First-principles data

crystal & space group & system & functional & remark & result & observed \\
\hline
LiGaTe2 & R-3m & - & HSE06 & - & lowest optical phonon frequency at Γ (imaginary shown as negative) 13.94 cm-1 & - \\
cobalt nitride (Co₂N) & Pnnm, #58 & - & vdW-DF-C09 & - & lowest optical phonon frequency at Γ (imaginary shown as negative) 118.8 cm-1 & - \\
ordered Cs₀.₅Rb₀.₅H₂N & Pm, #6 & (001)-plane biaxial strain: -3% & r2SCAN & - & lowest optical phonon frequency at Γ (imaginary shown as negative) 40.70 cm-1; average ε_∞ 2.734; polarization-averaged long-wavelength refractive index 1.653 & - \\
potassium sodium gold selenide (KNa₂AuSe₂) & Pnnm, #58 & - & HSE06 & - & lowest optical phonon frequency at Γ (imaginary shown as negative) 33.83 cm-1 & - \\
8H-SiC & - & -3% [11̄00] uniaxial strain & r2SCAN & - & lowest optical phonon frequency at Γ (imaginary shown as negative) 112.7 cm-1; average ε_∞ 6.561; polarization-averaged long-wavelength refractive index 2.561 & unstrained SiC (phase not stated): electronic permittivity = 6.7 (approximate); unstrained SiC (wurtzite, P63mc): refractive index = 2.648 (at 589.5 nm) \\
W2IrNi & Pmm2 & - & LDA & - & lowest optical phonon frequency at Γ (imaginary shown as negative) 95.09 cm-1 & - \\
Ba2MnTeO6 & Fm-3m & +0.75% biaxial strain in the (001) plane & r2SCAN & not the ground state & lowest optical phonon frequency at Γ (imaginary shown as negative) 108.3 cm-1 & - \\
ordered TaSnS₃.₅Se₀.₅ & P3m1, #156 & -1.5% [112̄0] uniaxial strain & r2SCAN+D3(BJ) & - & lowest optical phonon frequency at Γ (imaginary shown as negative) 17.20 cm-1 & - \\